{"compound": "Zr3Te2", "space_group": "I4/mmm", "system": "neutral V_Te center, 25-atom host supercell, Zr-rich regime", "method": "r²SCAN+D3(BJ)", "defect formation enthalpy ΔH_f [eV]": 1.5}
{"compound": "PaCl4", "space_group": "I41/amd", "system": "(001) surface, 11.2 Å film", "method": "PBEsol", "net spin moment [μB/atom]": 0.2}